DFT results

* In-Ga-Zn oxide (amorphous, 2:1:3 metal atomic ratio), O atom (bonded to 1 In and 3 Zn at 1.95 to 2.39 Å), quenched sample no. 3, free of defects: r²SCAN (remark: such values missed their lab check; a learned potential made the glass) oxygen-17 quadrupolar coupling C_Q -2.29 MHz, quadrupole asymmetry parameter η 0.61
* clean W(110) surface, surface W atom (bonded to 10 W, and to 2 C of the adsorbate; 0.1 Å above the adsorbate-free surface's top heavy atom) beside intact adsorbed C2H4, surface coverage 0.88 nm⁻²: r2SCAN+rVV10 shortest W–W bond length 2.72 Å, longest W-W bond distance 3.19 Å, minimum substrate–adsorbate bond length d(W–C) 2.17 Å, d$_{max}$(W–C_ads) 2.45 Å